{"compound": "Sr2MgPt3Ga4", "space_group": "P-4m2, no. 115", "method": "r2SCAN", "electric field gradient V_zz at Sr [×10²¹ V/m²]": 3.77, "asymmetry parameter of the electric field gradient at Sr": 0.09, "magnitude of e²qQ/h at the Sr site [MHz]": 27.8, "highest pure quadrupole resonance frequency of strontium [MHz]": 4.63, "electric field gradient V_zz at Mg [×10²¹ V/m²]": 0.26, "asymmetry parameter of the electric field gradient at Mg": 0.00}
{"compound": "Ag2ZrAl", "space_group": "Fm-3m", "method": "r2SCAN", "optical dielectric constant (real part, 633 nm)": 0.42, "ε_2 at 633 nm": 14}
{"compound": "Ni3Sn2", "space_group": "R-3m, no. 166", "method": "r2SCAN", "N(E_F) [per eV per atom]": 0.56}
{"compound": "La5YTe6", "space_group": "C2/m", "method": "r2SCAN+rVV10", "La 5d orbital occupancy per atom": 2.2, "La 4f orbital occupancy per atom": 0.2, "occupied La 4f band center relative to the Fermi level [eV]": -1.93, "Y 4d orbital occupancy per atom": 2.1, "Te 5s orbital occupancy per atom": 1.6, "occupied Te 5s band center relative to the Fermi level [eV]": -12.37}
{"compound": "Rb2TlYCl6", "space_group": "P21/c, no. 14", "method": "r2SCAN+rVV10", "formation energy per atom [eV per atom]": -2.28}
{"compound": "Cu3Sn(PO4)4", "space_group": "Pm, no. 6", "method": "r2SCAN", "incompressibility [GPa]": 46}
{"compound": "SrNpZrO6", "space_group": "P-31c, no. 163", "method": "r2SCAN shifted to the HSE06 gap", "n_∞": 1.96, "ion-clamped dielectric constant": 3.84, "n at 589 nm": 2.00, "zero-frequency electronic birefringence Δn(0)": 0.187, "refractive-index anisotropy at 589 nm": 0.205, "V-number": 31}
{"compound": "Tl2Y2US6", "space_group": "C2/m, no. 12", "method": "r2SCAN+rVV10", "U spin moment magnitude (with SOC) [μB]": 1.76}
{"compound": "K2NaTcO4", "space_group": "I-4", "method": "HSE06", "calculated band gap E_g [eV]": 1.95}
{"compound": "Cr2Ti6O15", "space_group": "P-1", "method": "r2SCAN+U", "NN Ti–O separation [Å]": 1.87, "NN Cr–O separation [Å]": 1.93}
{"compound": "BaSr2SnN", "space_group": "P4/mmm, no. 123", "method": "r2SCAN+rVV10", "resistivity–mean free path product along the worst axis [×10⁻¹⁶ Ω m²]": 25.3, "transport spin polarization [%]": -35}
{"compound": "La8Au2Ga", "space_group": "C2/m, no. 12", "method": "r2SCAN", "density of states at the Fermi level with spin-orbit coupling [per eV per atom]": 0.85}
{"compound": "Fe6IrSi", "space_group": "P4/mmm", "method": "r2SCAN", "unscreened intraband plasma energy [eV]": 4.94, "lowest principal unscreened plasma frequency [eV]": 4.84, "lowest plasmon energy ħω_pl [eV]": 17.65, "−Re(ε)/Im(ε) at a wavelength of 633 nm": 0.28, "solar energy absorption of an opaque layer [%]": 37, "luminous transmittance T_lum for a 10 nm thin film [%]": 21}
{"compound": "Tl2CeScTe4", "space_group": "P2/m, no. 10", "method": "r2SCAN+rVV10", "energy above the hull (EAH) [meV/atom]": 21, "atomisation energy per atom [eV per atom]": 4.05, "mass density [g/cm³]": 6.76, "formation energy E_f calculated with spin–orbit coupling (SOC) [eV per atom]": -1.102}
{"compound": "Mg5Al", "space_group": "P1, no. 1", "method": "r2SCAN", "N(E_F) [per eV per atom]": 0.39}
{"compound": "lead scandium antimonate", "space_group": "C2/c, no. 15", "method": "HSE06", "calculated band gap E_g [eV]": 3.88}
{"compound": "NiIr", "space_group": "P-6m2, no. 187", "method": "r2SCAN", "volume per atom [Å^3/atom]": 12.8}
{"compound": "V2Rh9Ir", "space_group": "P4/mmm, no. 123", "method": "r2SCAN", "lightness (L*)": 90, "redness (a*)": -1, "b*": 0.00, "chroma in the CIE L*a*b* colour space": 1}
{"compound": "Ba6Au5Sb", "space_group": "Immm, no. 71", "method": "r2SCAN", "Sb 5p orbital occupancy per atom": 4.8, "occupied Sb 5p band center relative to the Fermi level [eV]": -1.80}
{"compound": "K2Zn2SbAs", "space_group": "P-6m2, no. 187", "method": "r2SCAN", "r²SCAN energy gap without spin-orbit interaction [eV]": 0.07}
{"compound": "La2Pt4AuGe3", "space_group": "P-4m2", "method": "r2SCAN", "La 5d orbital occupancy per atom": 2.0, "occupied La 5d band center relative to the Fermi level [eV]": -2.91, "La 4f orbital occupancy per atom": 0.2, "occupied La 4f band center relative to the Fermi level [eV]": -2.19, "Pt 5d orbital occupancy per atom": 9.0, "occupied Pt 5d band center relative to the Fermi level [eV]": -3.64}
{"compound": "gallium(III) telluride", "space_group": "P21/c, no. 14", "method": "r2SCAN + spin-orbit coupling", "hole-band spin splitting [meV]": 0.00, "valence-band spin-splitting coefficient α [eV Å]": 0.00, "spin splitting Δ_CB [meV]": 0.00, "conduction-band spin-splitting coefficient α [eV Å]": 0.00}
{"compound": "PdAg2Zn3", "space_group": "Cmmm, no. 65", "method": "r2SCAN", "reflectivity (450 nm) [%]": 32, "reflectivity (550 nm) [%]": 90, "reflectivity (633 nm) [%]": 94, "reflectivity (650 nm) [%]": 95}
{"compound": "K2Mn3Br2Cl6", "space_group": "R-3m, no. 166", "method": "r2SCAN+U+rVV10 shifted to the HSE06 gap", "n_∞": 1.73, "ion-clamped dielectric constant": 2.99, "n at 589 nm": 1.76, "zero-frequency electronic birefringence Δn(0)": 0.010, "refractive-index anisotropy at 589 nm": 0.011, "V-number": 38}